hydroxylated ($\bar{1}$11) surface of monoclinic HfO$_{2}$ with 2.3 terminal and 2.3 bridging OH groups per nm², Hf atom (in C9H17HfN2O3; bonded to 2 N and 3 C, and to 2 O of the surface) of the adsorbed product of the step O-Hf(C5H5)(NMe2)2* + O3 → O-Hf(NMe2)2(C5H5O3)* (earlier: HfCp(NMe2)3 binds at O-H and loses NMe2 as HNMe2), surface concentration Γ = 0.76 nm⁻² by HSE06 ΔSCF on r²SCAN+rVV10 geometries (remark: its lab check passed, but had no case like this; the product may have lower forms; less sure for a transition metal in a compound) → Hf 4f7/2 chemical shift referenced to the substrate's own Hf 4f7/2 line -0.56 eV
amorphous SiO2 with 4.1 OH per nm², Hf atom (in HfI2; bonded to 2 I, and to 2 O of the surface) of the adsorbed product of the step O-H* + O-HfI3* → (O)2HfI2* + HI (earlier: HfI4 binds at O-H and loses I as HI), coverage 0.69 per nm² by r²SCAN ΔSCF on r²SCAN+rVV10 geometries (remark: not checked against measurements; one small patch, and a learned potential made the glass; the surface is metastable, as it has a lower form; the product may have lower forms; less sure for a transition metal in a compound) → ΔE$_{B}$(Hf 4f7/2) relative to Hf bound to 4 I in HfI$_{4}$(g) -0.39 eV, Hf 4f7/2 BE shift, initial-state part (reference: Hf bonded to 4 I in gas-phase HfI$_{4}$) -0.37 eV, Hf 4f7/2 final-state shift (screening part only) vs. Hf bonded to 4 I in HfI$_{4}$(g) -0.02 eV
non-crystalline Al$_{2}$O$_{3}$ carrying 7.2 OH per nm² of surface, Hf atom (in Cl3Hf; bonded to 3 Cl, and to 3 O of the surface) of the adsorbed product of the step O-H* + HfCl4 → O-HfCl3* + HCl, surface concentration Γ = 0.90 nm⁻² by HSE06 ΔSCF on r²SCAN+rVV10 geometries (remark: not checked against measurements; one small patch, and a learned potential made the glass; the surface is metastable, as it has a lower form; the product may have lower forms; less sure for a transition metal in a compound) → ΔE$_{B}$(Hf 4f7/2) relative to Hf bound to 4 Cl in HfCl$_{4}$(g) -2.04 eV
Si(100)-(2×1) with two Cl atoms per dimer, one at each end, Hf atom (in C11H13Hf; bonded to 11 C, and to Cl of the surface) of reacted HfCp2Me2 (split into C11H13ClHf (with Cl from the slab, with no bond to the surface) and CH3 (on Si)), surface concentration Γ = 0.85 nm⁻² by r²SCAN ΔSCF on r²SCAN+rVV10 geometries (remark: not checked against measurements; other products may be lower; less sure for a transition metal in a compound) → core-level Hf 4f7/2 binding-energy shift (relative to Hf bonded to 12 C in gaseous HfCp2Me2) 0.00 eV, initial-state part of the Hf 4f7/2 shift (relative to Hf bonded to 12 C in gaseous HfCp2Me2) 0.96 eV, final-state (screening) part of the Hf 4f7/2 shift (relative to Hf bonded to 12 C in gaseous HfCp2Me2) -0.96 eV